{"compound": "Al2In5Sb7", "space_group": "Imm2", "method": "r2SCAN", "computed largest energy gap near the Fermi level [eV]": 0.493, "computed energy separation between the highest filled and lowest empty states [eV]": 0.493}
{"compound": "AlZnSc2(110) surface", "space_group": "P4/mmm", "system": "9.3 Å film", "method": "r2SCAN", "surface formation energy [J/m²]": 1.44}
{"compound": "MnTlAsI6", "space_group": "P312", "method": "PET-OMat-S (machine-learned potential)", "stiffness matrix element C44 [GPa]": 5.50, "ν_H": 0.300, "longitudinal wave velocity of the polycrystalline aggregate [km s⁻¹]": 2.063, "speed of sound (shear waves, polycrystal) [km s⁻¹]": 1.102, "Θ_D (elastic) [K]": 105.5}
{"compound": "Fe2NbBa3O9", "space_group": "P-3m1", "method": "r2SCAN", "remark": "doubtful: the average over energy may be far from the value at the Fermi level itself, and can even change the other way", "density of states within about 0.4 eV of the Fermi energy [states/eV per atom]": 0.145, "near-E_F spin polarization [%]": 46.82}